compound, system, theory, C_Q(⁷⁵As) [MHz], Voronoi spin population of the atom [electrons]
zincblende gallium monoarsenide, "Ga-site Ta (Ta_Ga), charge +1, spin 1/2, about D2d symmetry, nucleus: As with 4 Ga at 2.45 to 2.46 Å, 4.7 Å from the atom with the most spin, mean of 8 alike", r2SCAN on HSE06 geometries, 6.65, 0.002